Calculated properties

CHGNet 0.3.0+D3(BJ) (machine-learned potential) predicts that S2 Se4 Sn2 Ti1 in P3m1 (-1% uniaxial strain along [11-20]) has a volume of 22.3 Å³/atom.
PBE predicts that SnCdTeSe in Cm has a density of 6.198 g/cm³, a mean distance to the nearest neighbour of 2.874 Å, a lattice constant a of 7.873 Å, a lattice constant b of 4.221 Å, a lattice constant c of 14.20 Å and a β of the conventional cell of 96.16 °.